Computed values

Within r²SCAN+rVV10, ZrPtS3Se in Pm, No. 6 is found to have a density of 5.928 g/cm3, a mean NN distance of 2.446 angstrom, a unit-cell edge length a of 5.915 angstrom, a unit-cell parameter b of 3.644 angstrom, a cell parameter along the c axis of 6.009 angstrom and a lattice angle β of the conventional cell of 93.80 degrees.